Computed values

Formula, System, Theory, Remark, "Log10 of the equilibrium fractional coverage by the intact molecule, ignoring reactions (250 °C)"
"methylated amorphous SiO2 as a model for SiOCH, with 2.8 Si–CH3 nm⁻² and 1.4 OH nm⁻²", "tetrakis(ethylmethylamido)hafnium adsorbed, surface cell area 1.45 nm², p = 10 Pa", transition-state theory on HSE06-D3(BJ)//r2SCAN+rVV10, not checked against measurements; one patch of a glass that a learned potential made; the slab may have a lower form, -5.8